DFT results

1. tantalum(IV) sulfide (TaS2), 2D sheet, two monolayers stacked with a 180° twist, sulfur above sulfur: rSCAN work function Φ 6.12 eV
2. Ce2TeI2, sheet: PBE+D3(BJ) work function Φ 3.79 eV
3. titanium diselenide (TiSe2), 2D sheet, two monolayers stacked with a 180° twist, selenium above selenium: PBE+D3(BJ) work function Φ 5.32 eV
4. titanium(IV) sulfide (TiS2), 2D sheet, bilayer, 0° twist, S over deeper-lying S: PBE+D3(BJ) work function Φ 5.82 eV
5. carbon (C), 2D sheet: rev-vdW-DF2 (remark: doubtful) work function Φ 4.39 eV
6. MoSTe, 2D sheet, bilayer, parallel stacking, S above a hollow site: DFT (LDA) (remark: doubtful) work function Φ 3.52 eV
7. B2CTe, 2D sheet, two monolayers stacked with a 180° twist, boron above boron: rev-vdW-DF2 (remark: doubtful) work function Φ 3.40 eV
8. ScSbSe2Te, 2D sheet, bilayer, 180° twist, Te on top of Se: PBE+D3(BJ) (remark: doubtful) work function Φ 3.94 eV
9. niobium disulphide (NbS2), 2D sheet, two monolayers stacked with a 180° twist, sulfur above sulfur: PBE+D3(BJ) work function Φ 6.09 eV
10. diindium tritelluride (In2Te3), 2D sheet, two monolayers stacked with a 180° twist, tellurium above tellurium: PBE+D3(BJ) work function Φ 5.32 eV
11. Cd2PCl, sheet: PBE+D3(BJ) (remark: doubtful) work function Φ 4.50 eV
12. VS2, sheet, two layers, turned 180°, S over a hollow: PBE+D3(BJ) work function Φ 5.97 eV